DFT results

r2SCAN+rVV10 run on trigonal PtTeSe [P3m1, no. 156] finished: unscreened Drude plasma energy = 3.17 eV, lowest bulk plasmon energy = 20.34 eV, αs (opaque sample) = 42 %, fraction of daylight transmitted by a 10-nm-thick film = 16 %, width of the hyperbolic frequency range = 0.00 eV, average interband ε₂ between 800 and 2500 nm = 32
r2SCAN+U+rVV10 run on trigonal CsSrMn2I8 [P-3, no. 147] finished: Cs 5p orbital occupancy per atom = 6.0, occupied Cs 5p band centre relative to EF = -7.59 eV, Mn 3d orbital occupancy per atom = 5.3, occupied Mn 3d band centre relative to EF = -3.63 eV, I 5p orbital occupancy per atom = 5.5, occupied I 5p band centre relative to EF = -1.41 eV
DFT (r2SCAN) run on tetragonal Zr2AuSb3 [P-4m2, no. 115] finished: unscreened Drude plasma energy = 4.07 eV, lowest bare plasma energy over all polarisations = 2.01 eV, lowest bulk plasmon energy = 16.00 eV, αs (opaque sample) = 47 %, fraction of daylight transmitted by a 10-nm-thick film = 31 %, width of the hyperbolic frequency range = 0.00 eV
DFT (r2SCAN) run on monoclinic Sr3Cu2In3 [C2/m, no. 12] finished: unscreened Drude plasma energy = 4.00 eV, lowest bare plasma energy over all polarisations = 2.62 eV, lowest bulk plasmon energy = 10.44 eV, LSPR quality factor −ε′/ε″ (λ = 633 nm) = 0.57, αs (opaque sample) = 35 %, fraction of daylight transmitted by a 10-nm-thick film = 37 %
DFT (r2SCAN) run on rhombohedral CaCu3Se3 [R-3, no. 148] finished: unscreened Drude plasma energy = 2.31 eV, lowest bare plasma energy over all polarisations = 1.83 eV, lowest bulk plasmon energy = 1.48 eV, energy width of the transparent range above the plasmon = 0.41 eV, αs (opaque sample) = 69 %, fraction of daylight transmitted by a 10-nm-thick film = 86 %
DFT (r2SCAN) run on Sc2Zn6Sn3 [P-62m] finished: Fermi-level DOS projected onto Sc 3d orbitals (per eV per Sc atom) = 0.56, Fermi-level DOS projected onto Zn 3d orbitals (per eV per Zn atom) = 0.005, Fermi-level DOS projected onto Sn 5s orbitals (per eV per Sn atom) = 0.012, Fermi-level DOS projected onto Sn 5p orbitals (per eV per Sn atom) = 0.16
DFT (r2SCAN) run on SmNiSi3 [Cmmm] finished: imaginary part of the dielectric constant due to interband transitions at 3 eV = 16, imaginary part of the dielectric constant due to interband transitions at 5 eV = 12
DFT (r2SCAN) run on monoclinic Sc6Ge2SiS3 [C2/m, no. 12] finished: L* = 72, a* coordinate in CIELAB color space = -2, b* (CIELAB color) = 5, CIELAB chroma = 6
DFT (r2SCAN) run on orthorhombic Y6AgGa5 [Cmmm, no. 65] finished: calculated bandgap energy = 0.00 eV
DFT (r2SCAN) run on monoclinic Sr3PtZn [P21/m, no. 11] finished: mean net atomic charge of Sr from Bader analysis = 1.14 e, mean net atomic charge of Pt from Bader analysis = -2.19 e, mean net atomic charge of Zn from Bader analysis = -1.24 e
r2SCAN+rVV10 shifted to the HSE06 gap run on trigonal CsBiHgBr6 [P312, no. 149] finished: static index of refraction (electronic only) = 1.95, electronic part of the relative permittivity (εel) = 3.79, refractive index at 589 nm = 2.03, long-wavelength birefringence = 0.019, birefringence Δn at 589 nm = 0.027, Abbe number Vd = 16
DFT (r2SCAN) run on TiCrGe [P-62m] finished: L* = 78, a* coordinate in CIELAB color space = 2, b* (CIELAB color) = 1, CIELAB chroma = 2
DFT (r2SCAN) run on monoclinic Ca2Pd3Si2 [C2/m, no. 12] finished: imaginary part of the dielectric constant due to interband transitions at 3 eV = 10, imaginary part of the dielectric constant due to interband transitions at 5 eV = 5.5
r2SCAN+U+rVV10 run on tetragonal Cs2WBr2Cl4 [I4/mmm, no. 139] finished: Vzz(Cs) = 3.17 ×10²¹ V/m², Cs quadrupolar asymmetry parameter ηQ = 0.00, magnitude of the Cs quadrupole coupling constant = 0.263 MHz, frequency of the uppermost Cs NQR line = 0.056 MHz, Vzz(W) = -22.8 ×10²¹ V/m², W quadrupolar asymmetry parameter ηQ = 0.00
DFT (r2SCAN) run on CsCl-type NiIn finished: 450 nm reflectance = 32 %, 550 nm reflectance = 48 %, 633 nm reflectance = 44 %, 650 nm reflectance = 42 %
DFT (r2SCAN) run on tetragonal SmPd2Ge2 [I4/mmm, no. 139] finished: formation enthalpy = -0.87 eV/atom